Simulation summary

Formula  Space group  Method  Result
Nb2Sc4Si3C3  C2/c  r2SCAN  states at the Fermi level 0.39 per eV per atom
strontium americium oxide SrAmO4  Pbcm  r2SCAN  nearest neighbours (Am–O) 1.85 Å; nearest neighbours (Sr–O) 2.48 Å
cesium gold bromide Cs6Au5Br  C2/m  r2SCAN  energy above hull 55 meV/atom; cohesive energy 2.47 eV/atom; density 5.33 g/cm³; formation energy with spin-orbit coupling -0.534 eV/atom
cerium rhodium germanide CeRhGe  Pnma  r2SCAN  mean Bader basin volume (Ce) 20.1 Å³; mean Bader basin volume (Rh) 20.0 Å³; mean Bader basin volume (Ge) 18.4 Å³
ZrCaGeO5  C2/c  r2SCAN  mean Bader charge (Ca) 1.65 e; mean Bader charge (Zr) 2.71 e; mean Bader charge (Ge) 2.46 e; mean Bader charge (O) -1.36 e
yttrium gold aluminum silicide YAu4Al8Si  I4/mmm  r2SCAN  formation energy -0.6 eV per atom
Ni3RhSi2  Pmc21  r2SCAN  mean interband ε2 from 800 to 2500 nm 32
C5H8N4O  P2_1/c  r²SCAN+rVV10  nearest neighbours (H–N) 1.01 Å; nearest neighbours (C–H) 1.09 Å; nearest neighbours (C–N) 1.16 Å; nearest neighbours (C–O) 1.25 Å; nearest neighbours (C–C) 1.39 Å
Hf-Zr-Zn compound HfZr2Zn2  P4/mbm  r2SCAN  reflectance (450 nm) 36 %; reflectance (550 nm) 40 %; reflectance (633 nm) 48 %; reflectance (650 nm) 49 %
lanthanum rhodium oxide La5Rh2O12  C2/m  HSE06  calculated band gap 0.7 eV
KHgRuBr6  P312  r²SCAN+rVV10  formation energy -0.8 eV per atom
Pd6Mg2BAs  P-1  r2SCAN  resistivity times mean free path along worst axis 25.6 ×10⁻¹⁶ Ω m²
LiFeGaF6  P42nm  r²SCAN+U shifted to the HSE06 gap  onset of direct absorption at 1 per μm 6.55 eV; calculated onset above band gap 2.67 eV; onset of direct absorption at 10 per μm 8.11 eV; direct absorption at 589 nm 0.00 per μm; efficiency of an ideal solar cell 0.5 μm thick by direct absorption 0.0 %
Ba-Mg-Rh-Zn compound BaMg2RhZn  P4/mmm  r2SCAN  volume 25 Å³ per atom
Zr-Fe-Au compound Zr6FeAu2  P-62m  r2SCAN  shear modulus 29.9 GPa; Young's modulus 82.5 GPa; Poisson ratio 0.38; density 9.09 g/cm³; hydrostatic bulk modulus 112 GPa; universal anisotropy index 0.04
Ta-Mn-Al compound TaMnAl  Imma  r2SCAN  mean Bader basin volume (Ta) 17.9 Å³; mean Bader basin volume (Mn) 17.4 Å³; mean Bader basin volume (Al) 9.6 Å³
MnPO4·H2O  C2/c  r²SCAN+U  elastic constant (C44) 37.4 GPa; elastic constant (C55) 56.9 GPa; elastic constant (C66) 48.0 GPa; elastic constant (C15) -33.2 GPa; elastic constant (C25) -6.4 GPa; elastic constant (C35) -19.4 GPa
Hf-Cu-Sn compound Hf2Cu2Sn  Cmmm  r2SCAN  nearest neighbours (Cu–Cu) 2.46 Å; nearest neighbours (Cu–Sn) 2.61 Å; nearest neighbours (Hf–Cu) 2.72 Å
V-Cu-Al compound V2CuAl  P4/mmm  r2SCAN  mean Bader charge (V) 0.46 e; mean Bader charge (Cu) -1.43 e; mean Bader charge (Al) 0.51 e
Mg-Au-Zn compound MgAu2Zn5  Immm  r2SCAN  permittivity at 633 nm (ε1) -22; permittivity at 633 nm (ε2) 21
thallium magnesium oxide Tl2MgO4  Imma  r²SCAN+SOC  valence spin splitting 0.00 meV; valence spin splitting coefficient α 0.00 eV Å; conduction spin splitting 0.00 meV; conduction spin splitting coefficient α 0.00 eV Å
CsMnCl3·2H2O  Pcca  r²SCAN+U shifted to the HSE06 gap  onset of direct absorption at 1 per μm 5.85 eV; calculated onset above band gap 0.31 eV; onset of direct absorption at 10 per μm 5.96 eV; direct absorption at 589 nm 0.00 per μm; efficiency of an ideal solar cell 0.5 μm thick by direct absorption 0.0 %
RbTe2F9  P-1  r²SCAN+rVV10  electrons per atom (filled shells, F 2p) 5.6; band centre from the valence band top (filled shells, F 2p) -3.01 eV
Nb-Mo-Pt compound NbMoPt4  Pmmm  r2SCAN  calculated band gap 0.0 eV
ZrTiSb2  P21  r2SCAN  states at the Fermi level 0.49 per eV per atom
La-In-Ga compound LaInGa  P3m1  r2SCAN  permittivity at 633 nm (ε1) 5.5; permittivity at 633 nm (ε2) 15
Sc2CoNiAl4  Amm2  r2SCAN  unscreened plasma energy of free electrons 3.91 eV; least unscreened plasma energy over polarisations 3.24 eV; lowest plasmon 15.88 eV; plasmonic quality −ε1/ε2 at 633 nm 0.04; sunlight absorbed by an opaque piece 43 %; daylight through a 10 nm film 24 %
C20H34N2NiO4P2S4  P-1  r²SCAN+rVV10  nearest neighbours (H–C) 1.08 Å; nearest neighbours (N–C) 1.34 Å; nearest neighbours (C–C) 1.38 Å; nearest neighbours (C–O) 1.45 Å; nearest neighbours (P–O) 1.59 Å; nearest neighbours (P–S) 1.99 Å
potassium titanium fluoride K2TiF6  P-3m1  r2SCAN  quadrupole coupling size (Ti) 7.79 MHz; highest NQR line (Ti) 1.67 MHz; field gradient Vzz (F) 4.34 ×10²¹ V/m²; field gradient's asymmetry (F) 0.24
Mg7Si8O24  C2/m  r²SCAN shifted to the HSE06 gap  onset of direct absorption at 1 per μm 5.70 eV; calculated onset above band gap 0.01 eV; onset of direct absorption at 10 per μm 8.95 eV; direct absorption at 589 nm 0.00 per μm; efficiency of an ideal solar cell 0.5 μm thick by direct absorption 0.0 %
YNi4Sn12  Im-3  r2SCAN  permittivity at 633 nm (ε1) -13; permittivity at 633 nm (ε2) 36
scandium zirconium sulfide Sc2ZrS  R3m  r2SCAN  calculated band gap 0.0 eV